Compound	Space group	Theory	Result
RaCaSn	#62	PBE	mass density 5.28 g/cm³; cohesive energy 2.74 eV per atom
FeNbI6	C2	r2SCAN+U+rVV10	mass density 5.23 g/cm³